Formula & Symmetry & Case & Functional & Remark & Shortest bond length from Cr to its first coordination sphere [Å] & d$_{max}$ from Cr to its first coordination shell [Å] \\
\hline
CrReO$_{6}$ & P4/mmm & pressurized to 5 GPa & PBE & doubtful & 1.840 & 1.842 \\